With TASK, we obtain for an O vacancy near the interface of amorphous SiO2 on amorphous InGaZnO4 (4.2 Å into the amorphous InGaZnO4 from interface 1, at a site bonded to 1 Ga + 2 In) (remark: one site in one model; shallow levels aren't counted; a nearby site is lower; a lower state of another sort isn't counted; a lower structure may be missing) a stable charge with the Fermi level at the VBM of amorphous InGaZnO4 of 2 e and a stable charge with the Fermi level at the CBM of amorphous InGaZnO4 of 0.00 e.

Calculations on missing O atom with S added, near the boundary of amorphous Al₂O₃ on amorphous InGaZnO₄ (0.6 Å into the a-Al₂O₃ from interface 1) with HSE06 hybrid DFT (remark: one site in one model; shallow levels aren't counted; includes a wider rearrangement of the stack; its depth differs with its charge) yield a stable charge with the Fermi level at the VBM of amorphous InGaZnO4 of 4 e and a stable charge with the Fermi level at the CBM of amorphous InGaZnO4 of 0.00 e.